DFT results

Q: What does DFT (r2SCAN) give for Ba2 Br1 In1 O3 [P4/nmm]?
A: The Pugh ratio (K/G) is 1.72, the longitudinal speed of sound is 4.06 km/s, the vt is 2.32 km/s, the average speed of sound is 2.58 km/s, the ΘD is 282 K and the κph,min is 0.65 W m⁻¹ K⁻¹.